Calculations on LiO2Cl in Cmcm with r2SCAN meta-GGA yield an E_form of -0.7 eV/atom.